Simulation summary

crystal & space group & case & theory & remark & A$_{iso}$(³³S) [MHz] & uniaxial hyperfine constant (A∥ − a)/2 of sulfur-33 [MHz] \\
\hline
quartz (SiO$_{2}$) & No. 154 & C at the Si position neighboring S at the O position, charge -1, spin 1/2, about C1 symmetry, nucleus: S with 1 Si at 1.97 Å, part of the defect, 3.05 Å from the atom with the most spin & r2SCAN on HSE06 geometries & a lower, rearranged state exists; the isotropic part lacks core polarization & 8.70 & 0.54 \\
baddeleyite-type HfO$_{2}$ & - & Mg at the Hf position neighboring S at the O position, charge -1, spin 1/2, on the O site with 3 Hf at a mean 2.08 Å, about C1 symmetry, nucleus: S with 1 O at 2.31 Å, 1 Mg at 2.36 Å and 3 Hf at 2.47 to 2.88 Å, part of the defect and with the most spin & DFT-HSE06 & this charge is never the stable one; the isotropic part lacks core polarization & 65.2 & 50.2 \\
HfZrO4 & Pc & S on O's site, polar orthorhombic phase, Hf and Zr in alternate (001) planes, charge -1, spin 1/2, on the O site with 1 Hf and 2 Zr at a mean 2.11 Å, about C1 symmetry, nucleus: S with 2 Zr at 2.37 to 2.41 Å, 2 Hf at 2.47 to 3.00 Å and 2 O at 2.62 to 2.72 Å, part of the defect, 2.37 Å from the atom with the most spin & PBEsol on HSE06 geometries & the isotropic part lacks core polarization & -2.35 & -0.20 \\
diamond (C) & - & substitutional S neighboring the C self-interstitial, charge +1, spin 1/2, about C1 symmetry, nucleus: S with 5 C at 1.65 to 1.78 Å, part of the defect, 2.79 Å from the atom with the most spin & DD-PBE0 on HSE06 geometries & the isotropic part lacks core polarization & -1.44 & 0.83 \\
wurtzite GaN & - & Fe at the Ga position neighboring S at the N position, charge 0, spin 2, about Cs symmetry, nucleus: S with 3 Ga at 2.23 to 2.24 Å and 1 Fe at 2.29 Å, part of the defect, 2.29 Å from the atom with the most spin & DFT-HSE06 & the isotropic part lacks core polarization & 11.7 & 1.04 \\
wurtzite AlN & - & S at the N position, charge 0, spin 1/2, about Cs symmetry, nucleus: S with 4 Al at 2.21 to 2.31 Å, part of the defect, 2.31 Å from the atom with the most spin & r2SCAN on HSE06 geometries & the isotropic part lacks core polarization & -0.84 & 0.08 \\
β-Ga$_{2}$O$_{3}$ & No. 12 & Mg at the Ga position neighboring S at the O position, charge 0, spin 1/2, on the O site with 3 Ga at a mean 1.91 Å and the Ga site with 6 O at a mean 2.00 Å, about C1 symmetry, nucleus: S with 2 Ga at 2.21 to 2.33 Å, 1 O at 2.49 Å and 1 Mg at 2.55 Å, part of the defect and with the most spin & DFT-HSE06 & this charge is never the stable one; the isotropic part lacks core polarization & 58.9 & 62.7 \\
zincblende SiGe & - & S at the Si position, an ordered alloy, charge +1, spin 1/2, about Td symmetry, nucleus: S with 4 Ge at 2.51 Å, part of the defect, 2.51 Å from the atom with the most spin & r2SCAN on HSE06 geometries & the isotropic part lacks core polarization & 360 & 0.00 \\
diamond-cubic Ge & - & substitutional S neighboring the vacancy, at the measured lattice, charge +1, spin 1/2, about Cs symmetry, nucleus: S with 3 Ge at 2.41 Å, part of the defect, 3.95 Å from the atom with the most spin & DFT-HSE06 & probably depends on the cell's size; sensitive to the k-mesh; the isotropic part lacks core polarization & -0.96 & 0.13 \\